Simulation summary

intermetallic Sc2Pt2InAl3 (Cm) by DFT (r2SCAN) → abs. cross section per particle volume (small sphere in water, 400–700 nm) 18 μm²/μm³, abs. cross section per particle volume (small sphere in water, 700–1350 nm) 5.0 μm²/μm³